Cs<sub>2</sub>SnHgI<sub>6</sub> (R-3) | DFT-LDA | volume 41.8 Å³/atom
Na<sub>2</sub>ThSb<sub>2</sub> (P-3m1) | r2SCAN meta-GGA | lowest optical phonon at the zone centre (negative if imaginary) 91.39 cm⁻¹
In<sub>2</sub>SSe<sub>2</sub> (Cm) | HSE06 hybrid DFT | calculated band gap 1.80 eV
HgZnPb<sub>2</sub>Bi<sub>4</sub> (I-4), lattice parameters set to HgZnSn<sub>2</sub>Bi<sub>4</sub> values | SevenNet-l3i5 (machine-learned potential) (remark: without LO-TO splitting) | highest zone-center phonon frequency 144 cm-1